a-InGaZnO4, In atom (neighbours O at 2.03, 2.10, 2.13, 2.24 and 2.25 Å; nearest metal Ga at 3.04 Å; 2.37 Å from the defect) at an O vacancy (charge +1; the missing O was bonded to 3 In and 1 Zn; nearest metals Zn at 1.8 Å, In at 2.2 Å, In at 2.4 Å, In at 2.5 Å and Zn at 3.0 Å)
functional: r²SCAN
remark: a learned potential made the glass; this form is never the stable one in HSE06
net s spin on the atom (in its PAW sphere): 0.004 electrons
net p spin on the atom (in its PAW sphere): 0.003 electrons
net d spin on the atom (in its PAW sphere): 0.003 electrons